Computed values

Sc4AgCu (space group P4/mmm), (110) surface, 6.9 Å film by r2SCAN+D3(BJ) → electron work function 3.29 eV
TaSi2C3 (space group P3m1), (11-20) surface, 4.2 Å film by GGA-PBEsol → electron work function 4.57 eV
Sc4ZrRh5 (space group P4/mmm), (101) surface, 12.4 Å film by vdW-DF → electron work function 2.96 eV
(100)-oriented MoPt₄ surface (space group I4/m), thickness t = 12.4 Å by HSE → electron work function 5.25 eV
(100)-oriented NiBi surface (space group Cmcm), thickness t = 5.5 Å by HSE → electron work function 4.10 eV
ScCo4Sn2Ge4 (space group I-42m), (001) surface, 12.4 Å film by r²SCAN → electron work function 4.94 eV
MoCoNi₂, (001)-oriented slab, ~8 Å thick ({0001} of the parent hexagonal lattice) by GGA-PBEsol → electron work function 5.21 eV
(100)-oriented Co₂PtPd surface (space group P4/nmm), thickness t = 4.0 Å by GGA-PBEsol → electron work function 4.72 eV
(110)-oriented MnFe₃CoNi surface (space group P4mm), thickness t = 6.9 Å by r²SCAN (remark: doubtful) → electron work function 4.59 eV
(110)-oriented TiPdNiGa surface (space group F-43m), thickness t = 8.5 Å by MVS → electron work function 4.30 eV
(110)-oriented Ta₃Mo surface (space group Fm-3m), thickness t = 4.6 Å by GGA-PBEsol → electron work function 4.63 eV
(11-20)-oriented TaCoNiSi₃ surface (space group R3m), thickness t = 3.9 Å by DFT-LDA → electron work function 4.49 eV
(001)-oriented NbRh surface (space group P2/m), thickness t = 18.0 Å by GGA-PBEsol → electron work function 4.53 eV
(010)-oriented Hf₂ZrRhAu₂Al₃ surface (space group Amm2), thickness t = 11.6 Å by r2SCAN+SOC → electron work function 3.72 eV
(100)-oriented HfNi₂Cu surface (space group I4/mmm), thickness t = 5.6 Å by GGA-PBEsol → electron work function 4.21 eV
(001)-oriented Zr₂NiGe₂ surface (space group C2/m), thickness t = 8.5 Å by r2SCAN+rVV10 → electron work function 3.76 eV
(100)-oriented SrCa₂Zn₂ surface (space group Cmmm), thickness t = 4.4 Å by HSE → electron work function 2.76 eV
CaLa2P, (11-20) film, about 8 Å thick (on the ordered crystal's own axes) by HSE (remark: doubtful: this k-mesh is coarse for a metal) → electron work function 2.77 eV
(10-10)-oriented Hf₃Au₂CuAl₃ surface (space group P-62m), thickness t = 11.6 Å by GGA-PBEsol → electron work function 4.12 eV
(100)-oriented Au₃Ag₂In₂ surface (space group C2/m), thickness t = 5.9 Å by r²SCAN → electron work function 4.24 eV
Zr₄N, (110)-oriented slab, thickness of about 11 Å, with substitution of the outermost Zr by Ti by HSEsol (remark: doubtful: this k-mesh is coarse for a metal) → electron work function 3.23 eV
(100)-oriented SrMg₂In₆ surface (space group Immm), thickness t = 8.9 Å by TM → electron work function 3.77 eV
(001)-oriented Fe₃Pt₂ surface (space group I4/mmm), thickness t = 9.2 Å by WC → electron work function 3.98 eV
Sr₄ZnIn, (110)-oriented slab, roughly 8 angstroms thick by rMS-RPBEl → electron work function 2.67 eV